DFT results

CdCsSb (P2₁3, No. 198) by r²SCAN → mass per unit volume 5.05 g/cm^3, E_coh 1.91 eV/atom
Be₃Rh (Pm3̄n, No. 223) by r²SCAN → cell volume per atom 10 Å³ per atom